Formula; Space group; System; Method; Remark; Result
ZnTe; P63mc; +1% biaxial strain in the (0001) plane; PET-OMat-S (machine-learned potential); -; "ΔE vs. the undeformed cell 1.595 meV/atom; mean in-plane stress σ∥ (positive = tensile) 0.851 GPa"
hexagonal Hg3S2Se; P63mc, #186; biaxially strained by +2% in the (0001) plane; Stillinger-Weber (force field); -; "ΔE vs. the undeformed cell 6.549 meV/atom; mean in-plane stress σ∥ (positive = tensile) 1.980 GPa"
15R-SiC; -; under uniaxial strain of -1.6% in the [1-100] direction; PET-OMAD-S (machine-learned potential); -; "ΔE vs. the undeformed cell 3.615 meV/atom; uniaxial stress (tension positive) -7.042 GPa"
hexagonal SrHOF; P63mc, #186; +4.5% [1-100]/[11-20] shear strain; WC; -; "ΔE vs. the undeformed cell 0.972 meV/atom; shear stress τ 0.495 GPa"
trigonal GeSi2; P-3m1, #164; biaxially strained by +1.2% in the (0001) plane; SevenNet-0 (machine-learned potential); -; "ΔE vs. the undeformed cell 2.676 meV/atom; mean in-plane stress σ∥ (positive = tensile) 1.620 GPa"
trigonal PdNi3Au3In3; P3m1, #156; biaxially strained by -1.6% in the (0001) plane; PET-OMat-S (machine-learned potential); -; "ΔE vs. the undeformed cell 5.568 meV/atom; mean in-plane stress σ∥ (positive = tensile) -3.165 GPa"
Ag2HgSiSe3Te; Cm; +1.5% biaxial strain in the (010) plane, other dimensions held; PET-OMat-S (machine-learned potential); -; "ΔE vs. the undeformed cell 3.824 meV/atom; mean in-plane stress σ∥ (positive = tensile) 1.392 GPa"
PbO2; I41/amd; +3% biaxial strain in the (100) plane, other dimensions held; HSE06; -; "ΔE vs. the undeformed cell 23.03 meV/atom; mean in-plane stress σ∥ (positive = tensile) 7.223 GPa"
L12 Pt3Ag; Pm-3m; +2.25% uniaxial strain along [111]; PET-MAD-S 1.6 (machine-learned potential); -; "ΔE vs. the undeformed cell 4.040 meV/atom; uniaxial stress (tension positive) 3.628 GPa"
W3MoSi2; Fmm2; +2% uniaxial strain along [100]; CHGNet 0.3.0 (machine-learned potential); -; "ΔE vs. the undeformed cell 1.942 meV/atom; uniaxial stress (tension positive) 2.128 GPa"
Cd2Sn2AsSb3; C2; -1.5% biaxial strain in the (100) plane; PBEsol; -; "ΔE vs. the undeformed cell 2.587 meV/atom; mean in-plane stress σ∥ (positive = tensile) -0.809 GPa"
CrB-type MnB; -; biaxially strained by +1% in the (001) plane; PET-OMat-S (machine-learned potential); -; "ΔE vs. the undeformed cell 2.245 meV/atom; mean in-plane stress σ∥ (positive = tensile) 4.323 GPa"
orthorhombic tridymite (SiO2); C2221, #20; +1.8% [001]/[100] shear strain; non-SCC DFTB (tight binding); -; "ΔE vs. the undeformed cell 0.385 meV/atom; shear stress τ 0.490 GPa"
antiperovskite Ca3SnO; Pm-3m, #221; under uniaxial strain of -0.75% in the [111] direction; LDA; -; "ΔE vs. the undeformed cell 0.544 meV/atom; uniaxial stress (tension positive) -1.001 GPa"
cubic WS3; Pm-3m, #221; under uniaxial strain of +0.5% in the [111] direction; LDA; doubtful: the k-mesh, or the interpolation on it, may be too coarse; "ΔE vs. the undeformed cell 0.126 meV/atom; uniaxial stress (tension positive) 0.332 GPa"
rhombohedral CdHg2S2Se; R3m, #160; biaxially strained by -0.75% in the (0001) plane; WC; -; "ΔE vs. the undeformed cell 0.835 meV/atom; mean in-plane stress σ∥ (positive = tensile) -0.661 GPa"